[r2SCAN+rVV10 shifted to the HSE06 gap] orthorhombic KCuPuSe₃ (Cmcm): calculated absorption threshold measured from the band-gap energy = 0.30 eV, direct absorption onset at α = 10 μm⁻¹ = 1.42 eV, absorption coefficient at 589 nm from direct transitions = 34 per μm, ideal PCE at 0.5 μm absorber thickness (direct transitions only) = 23.0 %
[r2SCAN+rVV10 shifted to the HSE06 gap] RbGeVSe3 (P21/m): RI at 589 nm (along b) = 2.81, refractive index at 589 nm in a direction 27° from the a axis = 3.00, RI at 589 nm (50° from the c axis) = 2.95
[r2SCAN meta-GGA] orthorhombic HgBeS₂ (Pna2₁): electron mass parallel to the c-axis = 0.23 mₑ, conduction-band effective mass along b = 0.24 mₑ, electron mass parallel to the a-axis = 0.36 mₑ
[r2SCAN meta-GGA] V2MnFe (P4/mmm): L* = 75, colour parameter a* = 1, CIELAB b* = -3, C* (CIELAB color) = 4
[r2SCAN meta-GGA] monoclinic Cs₂Sr₂IrO₆ (C2/m): net magnetic moment μ = 0.00 μ_B/atom
[r2SCAN meta-GGA] orthorhombic CaLa₃Ag₂ (Pmc2₁): plasma frequency = 1.86 eV, vF,rms = 1.97 ×10⁵ m/s, ρ0λ product = 30.4 ×10⁻¹⁶ Ω m², minimum plasma frequency = 1.55 eV, ωp,max = 2.21 eV, resistivity–mean free path product along the best axis = 22.7 ×10⁻¹⁶ Ω m²
[r2SCAN meta-GGA] BaSnF4 (Amm2), 119Sn Mössbauer spectrum: isomer shift (IS) at the Sn site relative to CaSnO₃ or SnO₂ = 3.77 mm/s, quadrupole splitting ΔEQ of Sn = 0.78 mm/s, electric field gradient (EFG) Vzz at tin nuclei = -9.38 ×10²¹ V/m², asymmetry parameter η of the Sn EFG tensor = 0.12
[r2SCAN meta-GGA] hexagonal BaIr₃Ge₂ (P6/mmm): Ir–Ge nearest-neighbor distance = 2.52 Å, Ba–Ge nearest-neighbor distance = 3.37 Å
[r2SCAN meta-GGA] tetragonal Rb₃Ca₂H₇ (I4/mmm): number of electrons in occupied 4p states per Rb atom = 6.0, Rb 4p-band center vs. VBM (occupied states) = -10.00 eV, number of electrons in occupied 1s states per H atom = 1.6, H 1s-band center vs. VBM (occupied states) = -0.59 eV
[r2SCAN meta-GGA] tetragonal Sc₂Zr₂CBi₂ (I4/mmm): electric field gradient (EFG) Vzz at scandium nuclei = -5.31 ×10²¹ V/m², asymmetry parameter η of the Sc EFG tensor = 0.00, absolute value of eQV_zz/h at the scandium nucleus = 28.2 MHz, highest Sc NQR frequency = 6.05 MHz, electric field gradient (EFG) Vzz at zirconium nuclei = -26.8 ×10²¹ V/m², asymmetry parameter η of the Zr EFG tensor = 0.08
[r2SCAN meta-GGA] Sc4PtAu3 (Pmmm): spectral position of the reflectivity minimum = 470 nm, reflectivity at the bottom of the spectral dip = 22 %
[r2SCAN+U] CeYAc2O6 (P21/c): μ0M = 0.069 T
[r2SCAN meta-GGA] Sc3MgZn2 (P4/mmm): K0 = 67 GPa
[r2SCAN meta-GGA] rhombohedral Mn₃CrSe₆ (R3̄): volume = 21.1 Å3/atom
[r2SCAN meta-GGA] tetragonal La₂ZnIn (P4/mmm): volume = 28.7 Å3/atom
[r2SCAN+rVV10] tetragonal Ba₈As₅At (I4̄): formation energy = -1.46 eV/atom
[r2SCAN+rVV10] orthorhombic Rb₃AlBi₂ (Ibam): number of electrons in occupied 4p states per Rb atom = 6.0, Rb 4p-band center vs. VBM (occupied states) = -12.35 eV, number of electrons in occupied 3p states per Al atom = 1.9, number of electrons in occupied 6s states per Bi atom = 1.7, Bi 6s-band center vs. VBM (occupied states) = -9.99 eV, number of electrons in occupied 6p states per Bi atom = 4.2
[r2SCAN meta-GGA] tetragonal Ca₂Rh₄PdSb₃ (P4̄m2): K0 = 115 GPa
[r2SCAN meta-GGA] hexagonal Zr₄Ti₃ (P6₃/m): formation energy = 0.05 eV/atom
[r2SCAN+rVV10 shifted to the HSE06 gap] tetragonal ZnMnIn₄Se₈ (P4̄): refractive index at 589 nm (E ⊥ c) = 2.96, c-axis refractive index at 589 nm = 2.90
[r2SCAN+rVV10] orthorhombic Ca₃YSe₄ (Cmmm): spectral position of the reflectivity minimum = 740 nm, reflectivity at the bottom of the spectral dip = 3 %
[r2SCAN+U] Li4Fe2O5 (Cmmm): Li–O nearest-neighbor distance = 1.94 Å, Fe–O nearest-neighbor distance = 1.97 Å
[r2SCAN meta-GGA] triclinic silver neptunyl(V) selenite (P1̄): elastic constant C45 = 2.0 GPa, elastic constant C46 = -0.5 GPa, elastic constant C56 = -1.1 GPa
[r2SCAN+rVV10 shifted to the HSE06 gap] monoclinic Rb₂NdYS₄ (P2/m) (remark: 4f levels left out): direct absorption onset at α = 1 μm⁻¹ = 3.62 eV, calculated absorption threshold measured from the band-gap energy = 0.46 eV, direct absorption onset at α = 10 μm⁻¹ = 3.79 eV, absorption coefficient at 589 nm from direct transitions = 0.00 per μm, ideal PCE at 0.5 μm absorber thickness (direct transitions only) = 1.0 %